First-principles data

According to r²SCAN, LiYCu2Sb2 [P-3m1] has a ħω_p (r²SCAN) of 2.17 eV, a line resistivity at 8 nm linewidth and 300 K (square cross-section, r2SCAN) of 113.3 μΩ-cm, a Ziman resistivity ρe-ph at T = 77 K (r²SCAN) of 8.73 μΩ-cm, a phonon-limited temperature coefficient of resistivity α (300 K) of 0.35 % per K, a Drude mean free time of electrons at room temperature from the r2SCAN functional of 24.1 fs and a maximum-to-minimum directional resistivity ratio from the r²SCAN functional of 1.12.

According to r2SCAN+rVV10, cesium metavanadate (CsVO3) [Pbcm] has a magnetization M of 0.00 μB/atom.

At the PBEsol level, CaNiGeH [P4/nmm] shows a magnetization M of 0.00 μB/atom.

At the PBEsol level, ZrIrBi [F-43m] shows an αK_T (PBEsol, 300 K) of 3.15 MPa/K and an absolute value of the thermal pressure coefficient at room temperature (PBEsol) of 3.15 MPa/K.